SiOCH, modeled as methylated amorphous SiO2 with 2.8 Si-CH3 and 1.4 OH per nm², inhibitor layer of trichloro(propyl)silane (bound by Si(nPr)Cl3 + H* → SiC3H7Cl2* + HCl), 1.45 nm² supercell by ωB97M-V//r2SCAN+rVV10 (remark: r2SCAN+rVV10 missed its lab check on layers' densities and losses; another form might fill its gaps; one patch of a glass that a learned potential made; the slab may have a lower form; this layer may not form) → saturation uptake per unit area, until sites run out or further molecules gain over 0.6 eV less than the first 0.7 molecules per nm²
clean (110) facet of W, inhibitor layer of imidazole (bound by imidazole → C3H3N2* + ½ H2), 1.48 nm² supercell by RPBE//r2SCAN+rVV10 (remark: r2SCAN+rVV10 missed its lab check on layers' densities and losses) → saturation uptake per unit area, until sites run out or further molecules gain over 2.0 eV less than the first 5.4 molecules per nm²
amorphous HfO2 with 6.7 OH/nm², inhibitor layer of 1,2,4-triazole (bound by triazole + OH* → C2H2N3* + H2O), 1.19 nm² supercell by ωB97M-V//r2SCAN+rVV10 (remark: r2SCAN+rVV10 missed its lab check on layers' densities and losses; one patch of a glass that a learned potential made) → saturation uptake per unit area, until sites run out or further molecules gain over 0.8 eV less than the first 4.2 molecules per nm²
silicon (100) surface, 2×1 dimer reconstruction, with one hydrogen atom on each dimer atom, inhibitor layer of ethanol (bound by EtOH → C2H5O* + H*, opening a bond of the surface), 1.18 nm² supercell by ωB97M-V//r2SCAN+rVV10 (remark: r2SCAN+rVV10 missed its lab check on layers' densities and losses; this layer may not form) → saturation uptake per unit area, until sites run out or further molecules gain over 0.5 eV less than the first 3.4 molecules per nm²
clean (110) facet of Mo, inhibitor layer of methanesulfonic acid (bound by MeSO3H → CH3SO3* + ½ H2), 1.54 nm² supercell by rev-vdW-DF2//r2SCAN+rVV10 (remark: r2SCAN+rVV10 missed its lab check on layers' densities and losses) → saturation uptake per unit area, until sites run out or further molecules gain over 2.0 eV less than the first 5.9 molecules per nm²
disordered RuO2 layer on Ru(0001), with 3.8 OH per nm² (a model of ruthenium's native oxide), inhibitor layer of butanethiol (bound by BuSH + OH* → C4H9S* + H2O), 1.57 nm² cell by optB88-vdW//r2SCAN+rVV10 (remark: r2SCAN+rVV10 missed its lab check on layers' densities and losses; its electronic state is in doubt; one patch of a glass that a learned potential made; sensitive to the site) → saturation uptake per unit area, until sites run out or further molecules gain over 1.0 eV less than the first 3.8 molecules per nm²
amorphous Si3N4 film surface with NH2 and NH site densities of 4.3 and 4.3 nm⁻², respectively, inhibitor layer of pinacolborane (bound by HBpin + H* → BC6H12O2* + H2), 1.16 nm² supercell by optB88-vdW//r2SCAN+rVV10 (remark: r2SCAN+rVV10 missed its lab check on layers' densities and losses; one patch of a glass that a learned potential made; the slab has a lower form) → saturation uptake per unit area, until sites run out or further molecules gain over 0.5 eV less than the first 2.6 molecules per nm²
amorphous TiO2 with 4.1 OH per nm², inhibitor layer of butanethiol (bound by BuSH + OH* → C4H9S* + H2O), 1.46 nm² cell by HSE06-D3(BJ)//r2SCAN+rVV10 (remark: r2SCAN+rVV10 missed its lab check on layers' densities and losses; one patch of a glass that a learned potential made; the full layer is unfavourable at 200 °C and 100 Pa) → saturation uptake per unit area, until sites run out or further molecules gain over 0.6 eV less than the first 2.7 molecules per nm²
amorphous WO3 with 4.1 × 10¹⁴ OH/cm² (model of W native oxide), inhibitor layer of bis(dimethylamino)dimethylsilane (bound by SiMe2(NMe2)2 + 2 H* → SiC4H13N* + C2H7N), 1.46 nm² supercell by ωB97M-V//r2SCAN+rVV10 (remark: r2SCAN+rVV10 missed its lab check on layers' densities and losses; one patch of a glass that a learned potential made; the first product reacted further) → saturation uptake per unit area, until sites run out or further molecules gain over 1.1 eV less than the first 2.0 molecules per nm²
(0001)-oriented Ru with a (2×2) superstructure of hcp-bound O (one O per four surface Ru atoms), inhibitor layer of (dimethylamino)trimethylsilane (bound by SiMe3(NMe2) → SiC3H9* + C2H6N*), 1.76 nm² supercell by r2SCAN+rVV10 (remark: this method missed its lab check on layers' densities and losses) → saturation uptake per unit area, until sites run out or further molecules gain over 0.7 eV less than the first 1.1 molecules per nm²
amorphous Al2O3 with 7.2 OH/nm², inhibitor layer of butylamine (bound by BuNH2 + OH* → C4H10N* + H2O), 1.11 nm² supercell by ωB97M-V//r2SCAN+rVV10 (remark: r2SCAN+rVV10 missed its lab check on layers' densities and losses; one patch of a glass that a learned potential made; some protons have moved; the full layer is unfavourable at 200 °C and 100 Pa; the slab has a lower form) → saturation uptake per unit area, until sites run out or further molecules gain over 0.5 eV less than the first 4.5 molecules per nm²
clean TiN(100), inhibitor layer of N,N-dimethylaniline (bound by PhNMe2 → C8H10N* + ½ H2), 1.78 nm² supercell by r2SCAN+rVV10 (remark: this method missed its lab check on layers' densities and losses; its electronic state is in doubt) → saturation uptake per unit area, until sites run out or further molecules gain over 0.5 eV less than the first 2.2 molecules per nm²
hydroxylated rutile SnO2(110), with 4.7 terminal OH and 4.7 bridging OH per nm², inhibitor layer of (dimethylamino)trimethylsilane (bound by SiMe3(NMe2) + H* → SiC3H9* + C2H7N), 1.29 nm² cell by HSE06-D3(BJ)//r2SCAN+rVV10 (remark: r2SCAN+rVV10 missed its lab check on layers' densities and losses; this layer may not form) → saturation uptake per unit area, until sites run out or further molecules gain over 0.5 eV less than the first 2.3 molecules per nm²
amorphous MoO3, OH coverage 4.1 nm⁻² (native MoOx model), inhibitor layer of pyridine (bound by pyridine → C5H4N* + H*), 1.46 nm² supercell by rev-vdW-DF2//r2SCAN+rVV10 (remark: r2SCAN+rVV10 missed its lab check on layers' densities and losses; its electronic state is in doubt; not fully relaxed; one more molecule would fit; one patch of a glass that a learned potential made; sensitive to the site; some protons have moved; this layer may not form) → saturation uptake per unit area, until sites run out or further molecules gain over 1.0 eV less than the first 1.4 molecules per nm²
bare Cu(111), inhibitor layer of butyltrihydroxysilane (bound by Si(nBu)(OH)3 → SiC4H11O3* + ½ H2), 1.48 nm² cell by optB88-vdW//r2SCAN+rVV10 (remark: r2SCAN+rVV10 missed its lab check on layers' densities and losses) → saturation uptake per unit area, until sites run out or further molecules gain over 0.5 eV less than the first 5.4 molecules per nm²
hydroxylated monoclinic ZrO2 (-111) surface with a bridging OH density of 4.5 nm⁻², inhibitor layer of acetylacetone (enol) (bound by Hacac + OH* → C5H7O2* + H2O), 1.33 nm² supercell by HSE06-D3(BJ)//r2SCAN+rVV10 (remark: r2SCAN+rVV10 missed its lab check on layers' densities and losses) → saturation uptake per unit area, until sites run out or further molecules gain over 1.0 eV less than the first 3.0 molecules per nm²